When a Si dangling bond bonded to two O atoms and one Si atom near the interface between SiO2 and Si(111) (1.4 Å into the amorphous SiO2 from interface 1, total charge +1, reaction: Si-H + H on an anion → bare Si + H2) is calculated with HSE06 (remark: one path at one site in one model; the reactants have a lower arrangement; this method missed its lab check), the initial state (IS) energy with the noninteracting neutral dangling bond, H2 gas molecule and Si valence-band-edge hole as the reference is -0.93 eV.
We ran HSE06 on a Si dangling bond (backed by three Si, a model of the Pb1 centre) near the interface of Si4O5N2 on Si(001) (1.0 Å into the Si from interface 2, total charge +1, reaction: Si-H + H on an anion → bare Si + H2) (remark: one path at one site in one model; the H2 is bound to the site; this method missed its lab check) and found that its initial state (IS) energy with the noninteracting neutral dangling bond, H2 gas molecule and Si valence-band-edge hole as the reference is -0.46 eV, its transition-state energy relative to the isolated neutral dangling bond, gas-phase H2 and a hole at the Si valence-band maximum is 0.09 eV and its relative energy of the final state (zero = isolated neutral dangling bond + H2 gas + hole at EV of Si) is -0.02 eV.